First-principles data

Ca₃P₂F (C2/c, #15) by r2SCAN -> shear modulus 25.0 GPa, Young's modulus 63.3 GPa, Poisson ratio 0.27, density 2.50 g/cm³, hydrostatic bulk modulus 45.0 GPa, universal anisotropy index 1.3